Calculated properties

When tetragonal AlTi2Sb3 in No. 115 is calculated with r2SCAN, the density is 6.64 g/cm³, the energy above competing phases is 57 meV/atom, the cohesive energy is 3.84 eV/atom and the states at Fermi level is 0.43 per eV per atom. When tetragonal GaLiKCsF6 in No. 131 is calculated with r2SCAN, the volume is 14.1 Å³/atom. We ran HSE06 on K2(ClF4)(HF2) in C2/m and found that its calculated band gap is 5.98 eV. When cubic RhLi2Ge in No. 216 is calculated with linear response in PBEsol, the electron-phonon coupling λ is 0.46.